{"compound": "Cr5Te8", "space_group": "P-3m1, no. 164", "system": "at a pressure of 2 GPa", "method": "DFT-PBE", "average volume per atom [Å3/atom]": 24.4}
{"compound": "Sn3Ge2Si", "space_group": "Cm", "method": "DFT-PBEsol", "average volume per atom [Å3/atom]": 27.8}
{"compound": "In3AlSb4", "space_group": "R3m, no. 160", "system": "(0001) in-plane biaxial strain of +4.5%", "method": "DFT-PBEsol", "average volume per atom [Å3/atom]": 35.4}
{"compound": "Li3AuB4C4", "space_group": "P2/m, no. 10", "method": "DFT-PBE", "average volume per atom [Å3/atom]": 8.7}